Computed values

uncovered (111) face of rhodium, surface Rh atom (bonded to 9 Rh, and to S of the adsorbate; 0.1 Å above the adsorbate-free surface's top heavy atom; one of 3 alike) beside reacted COS (split into CO (on Rh) and S (on Rh)), areal coverage of 1.01 per square nanometer; r²SCAN on r²SCAN+rVV10 geometries (remark: other products may be lower); Bader charge of Rh (ground state) 0.03 e; Bader charge of Rh (with the core hole, counting its charge) -0.10 e; range of the initial-state Rh 3d5/2 shifts over the like atoms (highest less lowest) 0.06 eV